Calculated properties

Co (space group P6_3/mmc), free-standing (0001) nanofilm (thickness 1.19 nm), 6 atomic layers, with 9.6 H atoms/nm² adsorbed in an ordered layer on the top face by r2SCAN on rescaled PBEsol geometries (remark: not checked against measurements) → [E(slab + n H) − E(slab) − (n/2) E(H2)]/n without ZPE -0.49 eV